* akimotoite (MgSiO$_3$): LAK (remark: doubtful: it includes the strain energy of another functional's geometry) total energy with respect to the Ibam structure 106.8 meV atom⁻¹